Calculated properties

Si₂GeO₆ (C222, #21)
functional: GGA-PBE
remark: doubtful: it includes the strain energy of another functional's geometry
energy of mixing from SiO2 and GeO2 in the P6222 structure: 4.747 meV/atom